Calculated properties

r2SCAN, harmonic run on Ir5Sc2SiB2 [P4/mbm], element: Si finished: single-axis r.m.s. atomic displacement √⟨u²⟩ of Si at T = 298 K (r2SCAN meta-GGA) = 0.07 Å